DFT results

When HfRuTi2O8 (space group P422) is calculated with PET-OMat-S (machine-learned potential) (remark: without LO-TO splitting), the highest-frequency Γ mode without LO–TO splitting is 694 1/cm.